{"compound": "Bi2SbSe3", "space_group": "P-3m1", "system": "neutral Bi vacancy (site 1 of 2), 36-atom cell, from the pure elements", "method": "r2SCAN+D4", "ΔEf [eV]": 2.59}
{"compound": "ordered Hf0.75Zr0.25C", "space_group": "P4/mmm", "system": "neutral Zr vacancy, 32-atom cell", "method": "DFT (r2SCAN)", "average DOS within approximately ±0.4 eV of the Fermi level [states/eV per atom]": 0.229}
{"compound": "TaZr2Se6", "space_group": "R-3", "method": "HSE06+D3(BJ)", "calculated Eg [eV]": 0.00}
{"compound": "CdZn2Co2La4", "space_group": "P2/m", "method": "MACE-MPA-0 (machine-learned potential)", "Debye temperature ΘD from the average sound velocity [K]": 201.8}
{"compound": "SnSr2Sb2", "space_group": "Cmc21", "method": "hybrid DFT (HSE06)", "calculated Eg [eV]": 0.47}
{"compound": "Cd5S2Se3", "space_group": "R3m", "system": "(11-20) surface, 8.5 Å film", "method": "vdW-DF3-opt2", "VBM depth below vacuum [eV]": 5.94}
{"compound": "IrGe4", "space_group": "Ccce", "method": "HSEsol", "average DOS within approximately ±0.2 eV of the Fermi level [states/eV per atom]": 0.263}
{"compound": "LaSeO", "space_group": "Cmce", "method": "SevenNet-l3i5 (machine-learned potential)", "Debye temperature ΘD from the average sound velocity [K]": 275.4}